- BaH2TeO2F4 (Pmn21): r2SCAN Ba 5p electron count per atom (filled states) 6.0, barium 5p band centre (filled states only, valence band top at zero) -9.63 eV, H 1s electron count per atom (filled states) 0.3, hydrogen 1s band centre (filled states only, valence band top at zero) -5.98 eV, Te 5s electron count per atom (filled states) 1.6, tellurium 5s band centre (filled states only, valence band top at zero) -7.96 eV
- SrEuHf$_{2}$O$_{6}$ (#65): r2SCAN volume per atom 14 Å³/atom
- Rh3CuGa2 (P-3m1): r2SCAN electric field gradient (EFG) V$_{zz}$ at copper nuclei -0.30 ×10²¹ V/m², (V$_{xx}$ − V$_{yy}$)/V$_{zz}$ at the Cu site 0.00, magnitude of the Cu quadrupole coupling constant 1.59 MHz, highest ν$_{NQR}$(Cu) 0.793 MHz, electric field gradient (EFG) V$_{zz}$ at gallium nuclei 1.25 ×10²¹ V/m², (V$_{xx}$ − V$_{yy}$)/V$_{zz}$ at the Ga site 0.00
- Ra2LuMoO6 (Immm): r²SCAN+U calculated band gap E$_{g}$ 0.8 eV
- RuPtAs6 (C2/m): r2SCAN average Bader charge of Ru 0.02 e, average Bader charge of Pt -0.36 e, average Bader charge of As 0.06 e
- Ba3PbF8 (I4/mmm): r2SCAN ΔE$_{f}$ -3.8 eV per atom
- CsTl$_{2}$TiBr$_{6}$ (#12): r²SCAN+U+rVV10 energy above the convex hull 64 meV per atom, density 4.92 g/cm³, formation enthalpy with spin-orbit coupling -1.303 eV per atom
- La$_{6}$MnTe$_{2}$ (#189): r²SCAN+rVV10 orbital-resolved DOS at E$_{F}$ for La 5d (eV⁻¹ per La atom) 0.97, orbital-resolved DOS at E$_{F}$ for La 4f (eV⁻¹ per La atom) 0.10, orbital-resolved DOS at E$_{F}$ for Mn 3d (eV⁻¹ per Mn atom) 0.58, orbital-resolved DOS at E$_{F}$ for Te 5s (eV⁻¹ per Te atom) 0.009, orbital-resolved DOS at E$_{F}$ for Te 5p (eV⁻¹ per Te atom) 0.060